Computed values

[HSE06 hybrid DFT] marcasite FeS₂, +1.2% uniaxial strain along [010]: theoretical energy band gap = 2.22 eV
[HSE06+D3(BJ)] GeS (space group Pmma): theoretical energy band gap = 0.71 eV; vs measured: GeS (phase not stated): band gap 1.65 eV (indirect, bulk)